Computed values

r²SCAN + Boltzmann transport run on Al-terminated CsCl-type NiAl(111) under a thin melt-quenched Al2O3 layer, layer coverage 51 nm⁻², mean over 2 configurations, surface supercell area 128 Å² (remark: this method missed its lab check on pure metals; a learned potential made the layer) finished: diffuseness 1 - p of electron scattering (share of drift momentum lost, 0 if specular) = 0.818, added resistivity times thickness per surface of a thick film = 12.91 μΩ cm nm
optB88-vdW//r²SCAN+rVV10 run on Cu2O(100) with 5.6 bridging OH/nm² (model of native copper oxide), reaction RuO4 → RuO3* + O*, supercell area of 1.43 nm² (remark: r2SCAN+rVV10 missed its lab check on barriers; a lower path may exist; a spin crossing wasn't calculated; a structure isn't fully relaxed; an electron probably moves on adsorption; its electronic state is in doubt) finished: activation barrier (from the adsorbed state) = 1.11 eV
PBEsol on r²SCAN geometries run on an extra Tl atom in organosilicate glass (SiCOH) with two methyl groups to three Si, charge +1, mean over cells (remark: not checked against measurements; the glass is a bond-switching model) finished: barrier to migrate 10 Å from its lowest site = 0.74 eV
r²SCAN+rVV10 run on (0001)-oriented α-Al2O3 with its surface hydroxylated to 15.3 bridging OH per nm², surface O atom (bonded to H and 2 Al, and to Ir of the adsorbate; donating 2 H bonds to O; level with the adsorbate-free surface's top heavy atom; one of 2 alike) beside the adsorbed product of the step O-H* + Ir(acac)3 → O-Ir(acac)2* + Hacac, adsorbate coverage of 0.73 per nm² (remark: the product may have lower forms) finished: bond length O-H = 0.98 Å, shortest bond length O-Al = 1.87 Å, longest bond length O-Al = 2.01 Å, bond length O-Ir (to the adsorbate) = 2.07 Å, shortest hydrogen-bond length from H to its acceptor (donated to O) = 2.15 Å
DFT (LDA) run on perovskite BaTiO3 with 4 Sn for Ti in 8 formula units, one quasi-random cell, stress-free, space group Cc, pseudocubic axes a ≤ b ≤ c (remark: not checked against measurements) finished: lattice constant a = 4.016 Å, lattice constant b = 4.022 Å, lattice constant c = 4.022 Å, volume per formula unit = 64.96 Å³, mean bond angle at the anions that join octahedra = 176.8 degrees
rev-vdW-DF2 run on SiBrCl3/TiSi(210) adsorption system (Si-terminated surface, crystal axes chosen so that b < c < a) finished: shortest bond from adsorbate Br to surface Ti = 2.79 Å, Cl-Si bond length within the adsorbate = 2.04 Å, Si-Br bond length within the adsorbate = 2.27 Å
rev-vdW-DF2 run on adsorbed MoF6 on bare Mo(110), non-dissociative adsorption, θ = 0.89 nm⁻² (remark: at best metastable, as a reacted form is lower in r2SCAN+rVV10) finished: shortest bond from adsorbate F to surface Mo = 2.05 Å
ωB97X-D3(BJ) run on gaseous BH3(OH2), name: aquatrihydridoboron finished: zero-point energy = 1.512 eV, lowest harmonic wavenumber = 166 cm-1, highest harmonic wavenumber = 3900 cm-1